Computed values

PBEsol predicts that charge-compensated Al/Ti co-doped polar orthorhombic HfO2 (Pca2_1) with Al on 12.5% and Ti on 6.25% of cation sites and vacancies on 3.12% of O sites (stress-free, one quasi-random Hf26Al4Ti2O62 cell, single domain, axis 1 the long one and 3 along the polarization as counted from fluorite) (remark: not checked against measurements; the polar phase is strongly distorted) has an elastic constant C44 of 65 GPa, an elastic constant C55 of 35 GPa and an elastic constant C66 of 80 GPa.

LC-ωPBE-D3(BJ)/SMD//B3LYP-D4 gives the cleavage of the Mo–O bond by H3PO4 in water for the MoO2(OH)-OMoO2OH cluster model of MoO3 (3 further explicit waters, etchant at 1 mol/L, a path on which the metal first binds the new group) (remark: this method missed its lab check; includes the metal's uptake of water; the metal may hold too few waters; forms with a further bridge, which can be much lower, were left out) a ΔG of the reactant complex vs. separated reactants (25 °C) of 1.4 kJ mol⁻¹, a ΔG_TS1 relative to the sum of the isolated reactants (Mo–O bond making, T = 25 °C) of 15.2 kJ mol⁻¹, a ΔG of the intermediate vs. separated reactants (bond intact, new ligand other than H2O on the metal, 25 °C) of 9.9 kJ mol⁻¹, a ΔG(isolated reactants → transition state 2) for cleavage of the Mo–O bond at 25 °C of 21.4 kJ mol⁻¹ and a Gibbs energy ΔG of the post-reactive complex relative to the reactants at infinite separation (25 °C) of 10.1 kJ mol⁻¹.

PBE0-D3(BJ)//ωB97X-D3(BJ) gives the gas-phase dissociative ionization e⁻ + MoCl4(NCMe) → MoCl4 + MeCN⁺ + 2 e⁻ (NCMe: acetonitrile) (remark: not checked against measurements) a 0 K thermochemical limit for the reaction of 12.61 eV.

r²SCAN-D4//ωB97X-D3(BJ) predicts that the gas-phase ion-pair formation e⁻ + Si(allyl)F3 → SiF3⁻ + allyl⁺ + e⁻ (remark: not checked against measurements) has a 0 K thermochemical limit for the reaction of 9.37 eV.

RPBE on r²SCAN geometries gives a primary knock-on germanium atom in cubic Ge (Fd-3m) (bonded to 4 Ge, 144-atom cell at 0 K, kicked along [-1 -0.48 0.9], 16° from pointing at a bonded neighbour, on a line that passes 0.7 Å from the Ge atom 2.4 Å ahead, one trajectory after a recoil of 13.1 eV) (remark: not checked against measurements) a maximum potential energy along the trajectory relative to the perfect crystal of 9.77 eV.

ωB97X-D3(BJ) predicts that gaseous GeMe3Cl⁺ (doublet, cation of: chlorotrimethylgermane) has a minimum center–ligand bond length r(Ge–C) of 1.915 Å, a longest Ge–C distance from the central atom to a ligand of 2.296 Å, a Ge–Cl interatomic distance of 2.097 Å, a smallest carbon–germanium–carbon angle of 100 °, a largest C–Ge–C bond angle of 126 ° and a θ_min(C–Ge–Cl) of 97 °.

r2SCAN gives antipolar orthorhombic (Pbca) Hf0.5Zr0.5O2 with Mg on 3.12% of the cation sites and compensating vacancies on 1.56% of the O sites (clamped to the polar phase's (111) plane at 0% biaxial strain, in its own lowest orientation, one quasi-random Zr16Hf15MgO63 cell) (remark: not checked against measurements) an energy relative to the polar orthorhombic Pca2_1 film of -8.6 meV per formula unit.

rev-vdW-DF2//r²SCAN+rVV10 predicts that the reaction Ta(NMe2)5 → Ta(NMe2)4* + NMe2* (Ta(NMe2)5 = pentakis(dimethylamido)tantalum) at a full inhibitor layer of aniline (bound by aniline → C6H6N* + ½ H2; 2.0 per nm²) on W(110) (clean surface) (1.48 nm² cell) (remark: not checked against measurements) has an E_TS − E(separated reactants) of 0.72 eV, an activation barrier from the adsorbed state of 1.67 eV and a shift of the transition-state energy by the inhibitor, inhibited less uninhibited surface, each at its best site of 2.75 eV.

HSE06 on r²SCAN geometries predicts that a Zn atom (bonded to 4 O; 3.18 Å from the defect) at interstitial H (charge -1; as H on metal; nearest metals Zn at 1.7 Å, Zn at 1.8 Å, Zn at 2.7 Å, Zn at 3.1 Å and Zn at 3.2 Å) in amorphous In-Ga-Zn-O (In:Ga:Zn = 5:1:6) (remark: such values missed their lab check; a learned potential made the glass; usually not the lowest form at this charge) has a ⁶⁷Zn NMR quadrupolar coupling parameter C_Q of -22.0 MHz.

ωB97M-V//r²SCAN+rVV10 gives Hf(OMe)4 adsorbed on Si(100)-(2×1), with one H on each dimer atom (coverage 0.85 per nm², intact) (remark: not checked against measurements; counts from the monomer, though the vapour can be largely dimers) a binding energy to the surface (negative if bound) of -0.58 eV.

RPBE//rev-vdW-DF2 gives CCO* → C2* + O* on Ir(111) an activation barrier relative to the adsorbed reactant of 3.51 eV.

HSE06 (partly with r²SCAN force constants) + T-matrix and Boltzmann transport predicts that Ta on C's site in 4H-SiC (P63mc) (4H polytype, quasi-cubic (k) C site, charge +1, Ta relaxed off the site, no free-carrier scattering, 1e20 defects/cm³, averaged over directions) (remark: the same calculation in r2SCAN missed its lab check on dopants that give free carriers; the defect's scattering is probably a little low; from a small supercell, whose images affect the defect strongly) has a drop in κ_lat at T = 300 K of 78 % and an excess thermal resistivity at 300 K of 7.5 m K/kW.

transition-state theory on rev-vdW-DF2//r²SCAN+rVV10 predicts that tetrakis(dimethylamido)hafnium adsorbed on a full inhibitor layer of (dimethylamino)trimethylsilane (bound by SiMe3(NMe2) + H* → SiC3H9* + C2H7N; 3.9 per nm²) on amorphous Ta2O5 with 4.7 OH per 100 Å² of surface (1.27 nm² cell, gas at 10 Pa) (remark: not checked against measurements; one patch of a glass that a learned potential made; the slab has a lower form; with estimated vibrations) has a common logarithm of the fraction of sites occupied by the intact molecule at equilibrium at 250 °C, disregarding reactions of -10.2.

r²SCAN on r²SCAN+rVV10 geometries gives an M-phase (P21/c) HfO2 (-111) film with 6 layers of metal ions and vacuum on both sides (bare, doped with 1 Be for Hf and 1 O vacancy per 44 Å² cell, dopants in the second cation layer) (remark: the same calculation in r2SCAN+rVV10 missed its lab check) a segregation energy from the film's middle (negative if favorable) of -0.492 eV per Be.

harmonic transition-state theory on RPBE//rev-vdW-DF2 gives the dissociation of adsorbed Al(CH3CH(CH2)CH3)2 into adsorbed Al(CH3CH(CH2)CH3) and CH3CH(CH2)CH3 on Al/Sc-terminated Al3Sc(111) a log10(k_f/s⁻¹) at 200 °C of 4.5, a log10(k_f/s⁻¹) at 300 °C of 6.0, a log10(k_f/s⁻¹) at 400 °C of 7.1 and a log10 of the reverse reaction rate per site in s⁻¹ at unit coverages and 300 °C of 7.2.

r2SCAN predicts that O-vacancy defect in an a-Ga-Zn-O film composition of Ga:Zn = 1:2 (atomic) (156-atom sample no. 4, Fermi level at the conduction band minimum, against ½O2) (remark: a learned potential made the glass; not checked against measurements) has a site-minimum formation energy, charge +2 of 2.63 eV and a site-minimum formation energy, charge 0 of 2.97 eV.

r²SCAN+rVV10//rev-vdW-DF2 predicts that CH3CCHCCH2/CoSi(100) with mixed Co/Si termination (remark: the same calculation in rev-vdW-DF2 missed its lab check; the slab's lower magnetic state isn't used) has a formation energy relative to CH4(g) and H2(g) of 4.83 eV.

rev-vdW-DF2 gives cyclo[CH(SiI2)CHCHCHCH](ads) → cyclo[CH(SiI)CHCHCHCH](ads) + I(ads) on the mixed Ru/Si-terminated (110) surface of CsCl-structured RuSi (remark: not checked against measurements) a reaction energy at infinite separation of the adsorbed species of -0.35 eV.

binary-encounter-Bethe (BEB) theory on Hartree-Fock orbitals with an ωB97M-V threshold predicts that gaseous TaMeCl3 (name: trichloro(methyl)tantalum) (remark: not checked against measurements; Hartree-Fock's electronic state may differ from DFT's) has a rate coefficient for ionization by electron impact (Maxwell–Boltzmann distribution, k_BT_e = 2 eV) of 4.4e-16 m³/s, a rate coefficient for ionization by electron impact (Maxwell–Boltzmann distribution, k_BT_e = 3 eV) of 3.2e-15 m³/s, a rate coefficient for ionization by electron impact (Maxwell–Boltzmann distribution, k_BT_e = 5 eV) of 2.1e-14 m³/s and a rate coefficient for ionization by electron impact (Maxwell–Boltzmann distribution, k_BT_e = 10 eV) of 1.1e-13 m³/s.

DD-PBE0 on HSE06 geometries gives Cu on C's site in C (Fd-3m) (charge -1, spin 1, about C2v symmetry, nucleus: Cu with 8 C at 1.76 to 2.49 Å, part of the defect and with the most spin) (remark: transition-metal guests' couplings missed their lab check; the orbital term is left out, and may be large) an axial hyperfine parameter b of copper-63 (A∥ = a_iso + 2b) of -54.2 MHz.

transition-state theory on r²SCAN+rVV10 predicts that tetrakis(dimethylamido)molybdenum adsorbed on a full inhibitor layer of (dimethylamino)trimethylsilane (bound by SiMe3(NMe2) → SiC5H14N* + ½ H2; 2.0 per nm²), less one molecule per cell, on Mo(110) (clean surface) (1.54 nm² cell, gas at 10 Pa) (remark: not checked against measurements; with estimated vibrations) has a common logarithm of the fraction of sites occupied by the intact molecule at equilibrium at 250 °C, disregarding reactions of 0.0.

rev-vdW-DF2 gives a 3-atom Ru cluster on bare Si0.5Ge0.5(100), with buckled dimers (p(2×2)) (lowest form found, including any reaction with the surface) (remark: the same calculation in r2SCAN+rVV10 missed its lab check; may include a change of the surface itself; an atom lies within the surface; it reacts with the surface, and a lower structure may well be missing) an energy gain per atom on clustering of isolated adatoms (positive if clustering is favourable) of 1.24 eV, an energy per atom relative to the bulk metal of 0.55 eV and an energy released per atom on forming the adsorbed cluster from free gas-phase atoms (positive if exothermic) of 6.61 eV.

LDA gives ZrO2 (polar orthorhombic, No. 29) doped with Y and Nb on 6.25% and 6.25% of the cation sites respectively ((001) film at 0% biaxial strain, one quasi-random Zr28Y2Nb2O64 cell, uniform polarization reversal through the tetragonal structure) (remark: not checked against measurements) an energy barrier for polarization reversal of 31.0 meV per formula unit, an energy difference between the reversed and initial states at fixed dopant positions of -3.2 meV per formula unit and a P_s along c (ΔP/2) of 56.0 μC/cm2.

RPBE on rescaled r²SCAN geometries predicts that a free-standing (001) slab, 2.36 nm thick, of tetragonal NbAs (I41md) (16 atomic layers, unlike faces with the top one Nb-terminated, 300 K, current along the more conductive in-plane <100> axis) (remark: not checked against measurements) has a width-normalised ballistic conductance for a chemical potential shift of -0.2 eV of 10.5 G₀/nm, a width-normalised ballistic conductance for a chemical potential shift of -0.1 eV of 8.83 G₀/nm, a width-normalised ballistic conductance for a chemical potential shift of +0.1 eV of 5.59 G₀/nm and a width-normalised ballistic conductance for a chemical potential shift of +0.2 eV of 6.09 G₀/nm.